Computed values

We ran r²SCAN on a Pt interstitial (Ptᵢ) in Ga₇AlAs₈ (F4̄3m) (chemically ordered alloy) and found that its nearest-neighbor Pt-As distance (charge state +1) is 2.48 Å and its nearest-neighbor Pt-Ga distance (charge state 0) is 2.42 Å.